Computed values

With DFT (r2SCAN), we obtain for SrCu4P3 in P4/mmm a shear modulus of 55 GPa and a Young's modulus of 141 GPa.
With DFT (r2SCAN), we obtain for rhombohedral Sr$_4$BaO$_5$ in R-3m, no. 166 a shear modulus of 54 GPa and a Young's modulus of 134 GPa.
Calculations on Mg5Zn6 in Cmmm with DFT (r2SCAN) yield a shear modulus of 37 GPa and a Young's modulus of 93 GPa.
Calculations on orthorhombic Cr$_2$BiYO$_8$ in F222, no. 22 with r2SCAN+U yield a shear modulus of 43 GPa and a Young's modulus of 115 GPa.